With r2SCAN+U, we obtain for KNpF₅ (C2/c) a Np-site μ_spin magnitude (incl. SOC) of 2.41 Bohr magnetons.
Calculations on BaNiUS₃ (Cmcm) with DFT-r2SCAN yield a Ni-site μ_spin magnitude (incl. SOC) of 0.28 Bohr magnetons, a U-site μ_spin magnitude (incl. SOC) of 1.90 Bohr magnetons and a total ms (with SOC) of 1.90 μB per formula unit.
Calculations on TiRhPdSn (I4̄m2) with DFT-r2SCAN yield a Ti-site μ_spin magnitude (incl. SOC) of 0.37 Bohr magnetons, a Rh-site μ_spin magnitude (incl. SOC) of 0.25 Bohr magnetons, a Pd-site μ_spin magnitude (incl. SOC) of 0.17 Bohr magnetons and a total ms (with SOC) of 0.89 μB per formula unit.
Calculations on Ba₃PtO₅ (P4/mbm) with DFT-r2SCAN yield a Pt-site μ_spin magnitude (incl. SOC) of 0.54 Bohr magnetons, an O-site μ_spin magnitude (incl. SOC) of 0.20 Bohr magnetons and a total ms (with SOC) of 1.80 μB per formula unit.
Calculations on RaSrEuBiO₆ (P1̄) with DFT-r2SCAN yield a Eu-site μ_spin magnitude (incl. SOC) of 5.88 Bohr magnetons and a total ms (with SOC) of 5.97 μB per formula unit.
Calculations on Mn₂Au₆Al (P4₂/mnm) with DFT-r2SCAN yield a Mn-site μ_spin magnitude (incl. SOC) of 4.19 Bohr magnetons.
With DFT-r2SCAN, we obtain for RbLiU₂S₅ (I4/mcm) a U-site μ_spin magnitude (incl. SOC) of 1.75 Bohr magnetons.
With r2SCAN+U, we obtain for CrTa2O5N (Pc) a Cr-site μ_spin magnitude (incl. SOC) of 2.44 Bohr magnetons.
Calculations on PuRu₃B₂ (P6/mmm) with DFT-r2SCAN yield a Pu-site μ_spin magnitude (incl. SOC) of 4.50 Bohr magnetons, a Ru-site μ_spin magnitude (incl. SOC) of 0.28 Bohr magnetons and a total ms (with SOC) of 4.02 μB per formula unit.
Calculations on NaSr₂OsO₆ (P2₁/c) with DFT-r2SCAN yield an Os-site μ_spin magnitude (incl. SOC) of 0.40 Bohr magnetons and a total ms (with SOC) of 0.95 μB per formula unit.
With DFT-r2SCAN, we obtain for AgPdIrO4 (Imma) an Ir-site μ_spin magnitude (incl. SOC) of 0.00 Bohr magnetons.
With DFT-r2SCAN, we obtain for HfTi4Sn (P6/mmm) a Ti-site μ_spin magnitude (incl. SOC) of 0.86 Bohr magnetons.
Calculations on YSc₂Au (Cmcm) with DFT-r2SCAN yield an Y-site μ_spin magnitude (incl. SOC) of 0.22 Bohr magnetons, a Sc-site μ_spin magnitude (incl. SOC) of 0.22 Bohr magnetons and a total ms (with SOC) of 1.52 μB per formula unit.
With r2SCAN+rVV10, we obtain for CrSbSe₃ (P2₁/m) a Cr-site μ_spin magnitude (incl. SOC) of 3.02 Bohr magnetons and a total ms (with SOC) of 3.00 μB per formula unit.
Calculations on Np₂Sb (P6₃/mmc) with DFT-r2SCAN yield a Np-site μ_spin magnitude (incl. SOC) of 0.00 Bohr magnetons.
With DFT-r2SCAN, we obtain for Co2Ni8Pt (C2/m) a Co-site μ_spin magnitude (incl. SOC) of 2.03 Bohr magnetons, a Ni-site μ_spin magnitude (incl. SOC) of 0.80 Bohr magnetons, a Pt-site μ_spin magnitude (incl. SOC) of 0.30 Bohr magnetons and a total ms (with SOC) of 9.89 μB per formula unit.
Calculations on CaCu₃Cr₂Sb₂O₁₂ (Pn3̄) with r2SCAN+U yield a Cu-site μ_spin magnitude (incl. SOC) of 0.65 Bohr magnetons, a Cr-site μ_spin magnitude (incl. SOC) of 2.40 Bohr magnetons and a total ms (with SOC) of 3.00 μB per formula unit.
With r2SCAN+rVV10, we obtain for CsFePuSe3 (Cmcm) a Fe-site μ_spin magnitude (incl. SOC) of 3.31 Bohr magnetons and a Pu-site μ_spin magnitude (incl. SOC) of 4.50 Bohr magnetons.
Calculations on NiPt2Zn (Pmmm) with DFT-r2SCAN yield a Ni-site μ_spin magnitude (incl. SOC) of 1.04 Bohr magnetons.
With r2SCAN+rVV10, we obtain for Na₃Tl₃AgCl₈ (C2/m) an Ag-site μ_spin magnitude (incl. SOC) of 0.39 Bohr magnetons.
With r2SCAN+U, we obtain for BiTiWO₆ (C2) a W-site μ_spin magnitude (incl. SOC) of 0.40 Bohr magnetons and a total ms (with SOC) of 0.94 μB per formula unit.
With DFT-r2SCAN, we obtain for BaIr₂O₆ (R3) an O-site μ_spin magnitude (incl. SOC) of 0.05 Bohr magnetons.
Calculations on LiTl₂U₂S₆ (C2/m) with r2SCAN+rVV10 yield a U-site μ_spin magnitude (incl. SOC) of 1.42 Bohr magnetons.
Calculations on Au2TiAl (P4/mmm) with DFT-r2SCAN yield a Ti-site μ_spin magnitude (incl. SOC) of 0.87 Bohr magnetons and a total ms (with SOC) of 1.11 μB per formula unit.
Calculations on Tl₅CrBr₈ (Cmmm) with r2SCAN+U+rVV10 yield a Cr-site μ_spin magnitude (incl. SOC) of 2.90 Bohr magnetons.
With r2SCAN+U, we obtain for Fe₃B₇O₁₃I boracite (F4̄3c) a Fe-site μ_spin magnitude (incl. SOC) of 3.45 Bohr magnetons.
With DFT-r2SCAN, we obtain for UReB₄ (Pbam) a U-site μ_spin magnitude (incl. SOC) of 1.05 Bohr magnetons.
Calculations on SrAlPuO₆ (P3̄1c) with DFT-r2SCAN yield a Pu-site μ_spin magnitude (incl. SOC) of 1.07 Bohr magnetons and a total ms (with SOC) of 0.96 μB per formula unit.
Calculations on CoRuTe₄ (P2₁/c) with DFT-r2SCAN yield a Co-site μ_spin magnitude (incl. SOC) of 1.20 Bohr magnetons and a total ms (with SOC) of 0.99 μB per formula unit.
With DFT-r2SCAN, we obtain for Sr₆Ir₂In (Immm) an Ir-site μ_spin magnitude (incl. SOC) of 0.20 Bohr magnetons and a total ms (with SOC) of 2.04 μB per formula unit.
With DFT-r2SCAN, we obtain for AgCrNpO6 (P-31c) an Ag-site μ_spin magnitude (incl. SOC) of 0.29 Bohr magnetons, a Cr-site μ_spin magnitude (incl. SOC) of 1.48 Bohr magnetons, a Np-site μ_spin magnitude (incl. SOC) of 1.00 Bohr magnetons and a total ms (with SOC) of 1.95 μB per formula unit.
Calculations on MnTe₂S₆ (C2/m) with r2SCAN+rVV10 yield a Mn-site μ_spin magnitude (incl. SOC) of 2.93 Bohr magnetons.